Calculated properties

Compound	Space group	System	Theory	Remark	Result
HfTiCu	P4/nmm	(110)-plane biaxial strain: -1.5%	GGA-PBEsol	-	density of states within about 0.2 eV of the Fermi energy 0.624 states/eV per atom; elastic strain energy 4.739 meV per atom; half-trace of the in-plane stress tensor (compression negative) -3.046 GPa
AgCuBi2O2S2	P-4m2	-	rev-vdW-DF2	-	electron effective mass 0.25 m_0
ZnAl2B6	P6/mmm	-	HSE06 hybrid DFT	-	density of states within about 0.2 eV of the Fermi energy 0.081 states/eV per atom
WCo4Al3	I4/mmm	-	DFT-LDA	-	density of states within about 0.2 eV of the Fermi energy 0.761 states/eV per atom; spin polarization near EF -14.19 %; maximum spin magnetic moment on a single atom 0.547 μ_B; MCA energy (positive for easy-axis anisotropy) 0.016 meV per atom; MAE density (easy axis if positive) 0.212 MJ/m³; local orbital moment on the most magnetic species 0.034 μ_B
Mn2Fe3Ni2	I4mm	(110)-plane biaxial strain: -3%	MACE-MPA-0 (machine-learned potential)	-	atomic volume 10.9 Å^3/atom
TaMoSi3C5	P3m1	-	GGA-PBEsol	-	E_form 0.04 eV per atom
K2PdTe2	Cmc21	-	revPBE0	-	strong-absorption onset (α = 10 μm⁻¹) 2.881 eV; index of refraction at 589 nm 2.698; index of refraction at 193 nm 1.693; k (193 nm) 1.446
Zr2PdMn3Al2	P3m1	(10-10) biaxial strain, ε∥ = +1.6%, ε⊥ = 0	HSE06 hybrid DFT	-	density of states within about 0.2 eV of the Fermi energy 0.264 states/eV per atom; spin polarization near EF -5.50 %; maximum spin magnetic moment on a single atom 4.156 μ_B
PtNi7	P-6m2	(0001)-plane biaxial strain: +1.2%	GGA-PBEsol	-	density of states within about 0.2 eV of the Fermi energy 1.946 states/eV per atom; spin polarization near EF -80.15 %; maximum spin magnetic moment on a single atom 0.719 μ_B; half-trace of the in-plane stress tensor (compression negative) 4.666 GPa
ordered Zn0.5Hg0.5S	P21/m	-	r2SCAN+rVV10	-	mh* (harmonic average over directions) 0.348 m_0
Ti2CuAl	Pmmm	(001)-plane biaxial strain: -1.5%	optB88-vdW	-	atomic volume 14.9 Å^3/atom
CdPd2Ag	Fm-3m	-	HSE06 hybrid DFT	-	calculated bandgap energy 0.00 eV
Y3HfN4	Cmmm	-	LAK	doubtful: it includes the strain energy of another functional's geometry	E_form -1.90 eV per atom
CaMgCo2Si2	P-3m1	under 6 GPa pressure	r2SCAN meta-GGA	-	net spin moment 0.17 μB per atom
Sr3Hf2S7	I4/mmm	-	HSE06 hybrid DFT	-	calculated bandgap energy 1.27 eV
ordered FeI2.5Br0.5	Cm	cell parameters taken from Ir2I5Br	r2SCAN meta-GGA	-	maximum spin magnetic moment on a single atom 3.842 μ_B
ScRhSnAl4	P4/mmm	(100)-plane biaxial strain: -1%	r2SCAN meta-GGA	-	atomic volume 17.6 Å^3/atom
Pt2Ni2GeSi	P4mm	-	PBEsol+SOC	-	calculated bandgap energy 0.00 eV
Mg3CdZn2S6	Cm	-	GGA-PBEsol	-	mh* (harmonic average over directions) 0.620 m_0
CaNi2Sb2	I4/mmm	cell parameters taken from SrNi2Sb2	HSE06 hybrid DFT	-	density of states within about 0.2 eV of the Fermi energy 0.327 states/eV per atom
KPH	P1	-3% uniaxial strain along [100]	HSE06 hybrid DFT	-	electron effective mass 0.48 m_0
BaMgAsF	P4/nmm	-	HSE06 hybrid DFT	-	calculated lowest direct band-gap energy E_dir 2.239 eV
Zr6In2N	P4/mmm	-	DFT-LDA	doubtful: it includes the strain energy of another functional's geometry	E_form -0.76 eV per atom
Co2Se3	P21/m	-	MACE-MPA-0 (machine-learned potential)	-	lowest ω_opt(Γ) (< 0 if imaginary) 78.76 cm⁻¹